First-principles data

the aqueous oxidation of the Si-Si bond of Si(SiH3)2(OH)-SiH3 (a cluster model of silicon) by HO2⁻, 4 further explicit waters, etchant at 1 mol/L, multistep oxidation | B3LYP-D4/C-PCM (remark: this method missed its lab check) | Gibbs free energy increase at 25 °C between the two points that define the ωB97M-V barrier: 44.0 kJ mol⁻¹
wet-etch step in which aqueous HF$_{2}$⁻ breaks the Si-N bond of the SiCN cluster model Si(CH$_{3}$)(OH)$_{2}$-NHSiH$_{3}$, 3 additional explicit water molecules, 1 M etchant, associative mechanism | B3LYP-D4/C-PCM (remark: this method missed its lab check; ωB97M-V's Si-N barriers are far below those from measured etch rates) | Gibbs free energy increase at 25 °C between the two points that define the ωB97M-V barrier: 64.9 kJ mol⁻¹
cleavage of the Ge-H bond in GeH(GeH$_{3}$)$_{2}$-H (Ge cluster model) by aqueous OH⁻, 1 further explicit water, etchant at 1 mol/L, direct path with no adduct | B3LYP-D4/C-PCM (remark: this method missed its lab check; with so few waters the separated reactants lie too high, so the etchant seems too reactive; ωB97M-V's barriers for Ge and SiGe are far above those from measured etch rates) | Gibbs free energy increase at 25 °C between the two points that define the ωB97M-V barrier: 102.3 kJ mol⁻¹
Si-H scission by H2O (aq., SiH(GeH$_{3}$)$_{2}$-H cluster for SiGe), neat H₂O, direct path not via an adduct, 3 added explicit H₂O | B3LYP-D4/C-PCM (remark: this method missed its lab check) | Gibbs free energy increase at 25 °C between the two points that define the ωB97M-V barrier: 146.3 kJ mol⁻¹